Computed values

At the HSE06 level, monoclinic KNaN₂Cl (space group C2/m) shows a calculated band gap of 0.0 eV.